DFT-r2SCAN run on InGaZnO4 in the amorphous state, O atom (bonded to 1 In and 2 Ga; 2.84 Å from the defect) at an O vacancy (charge 0; the missing O was bonded to 2 In and 1 Ga; nearest metals In at 1.4 Å, Ga at 1.7 Å, In at 2.2 Å, Ga at 3.7 Å and Ga at 3.7 Å) (remark: such values missed their lab check; a learned potential made the glass) finished: oxygen-17 quadrupolar coupling C_Q = 6.96 MHz, quadrupole asymmetry parameter η = 0.03